Computed values

indium monoarsenide (P63/mmc), at 4 GPa; PBEsol; lattice constant a 3.876 Å; lattice constant c 6.700 Å; density 7.228 g/cm³; mean distance to the nearest neighbour 2.795 Å; mean distance from the In site to its 6 nearest neighbours 2.795 Å; vs measured: InAs (sphalerite, F-43m) at ambient pressure: density = 5.66 g/cm³
BiAlS3 (R3c), at 1 GPa; PBEsol; lattice constant a 6.597 Å; lattice constant c 16.41 Å; density 5.352 g/cm³; mean distance to the nearest neighbour 2.451 Å; shortest distance from Al to its first shell of neighbours 2.376 Å; longest distance from Al to its first shell of neighbours 2.471 Å